DFT results

With DFT-HSE06, we obtain for Mo16AgAu [C2/m] (-0.8% uniaxial strain along [100]) a calculated band gap of 0.00 eV.
Calculations on NiPd$_2$Cu$_2$Co$_3$ [P-4m2] with DFT-r2SCAN yield a density of 9.810 g/cm³, a mean distance to the nearest neighbour of 2.529 Å, a lattice constant a of 3.577 Å, a lattice constant c of 7.613 Å and a mean distance from the Cu site to its 12 nearest neighbours of 2.584 Å.
With DFT-PBEsol, we obtain for YTaO4 [P21] a mean electron effective mass of 1.38 electron masses.
With r2SCAN0, we obtain for lead(II) oxide [Fm-3m] (cell parameters taken from BaO) a calculated band gap of 1.42 eV. In experiments on unstrained PbO (α-PbO litharge, tetragonal, P4/nmm), the band gap is 1.92 eV.